Simulation summary

* FeB-type YNi in Pnma, orthorhombic, (001) facet, 8.1 Å film: DFT (r2SCAN) average DOS within approximately ±0.2 eV of the Fermi level 0.661 states/eV per atom